Calculated properties

gaseous SnCl2(OMe), name: dichloro(methoxo)tin by CCSD(T)//ωB97X-D3(BJ) (remark: not checked against measurements) -> vertical ionization energy 9.14 eV, adiabatic ionization energy 8.27 eV, vertical electron affinity 3.04 eV, adiabatic electron affinity 3.87 eV, anion vertical detachment energy 4.48 eV
gaseous Al2Me6, name: trimethylaluminium dimer by r2SCAN-D4//ωB97X-D3(BJ) (remark: this method's mean absolute error is over its lab check's limit) -> vertical ionization energy 8.67 eV
gaseous Bi(OH)3, name: trihydroxobismuth by CCSD(T)//ωB97X-D3(BJ) (remark: not checked against measurements) -> vertical ionization energy 10.57 eV, adiabatic ionization energy 10.08 eV, adiabatic electron affinity 0.59 eV, anion vertical detachment energy 2.18 eV
gaseous Rh(cod), name: (1,5-cyclooctadiene)rhodium by r2SCAN-D4//ωB97X-D3(BJ) (remark: not checked against measurements) -> vertical ionization energy 6.00 eV, adiabatic ionization energy 5.91 eV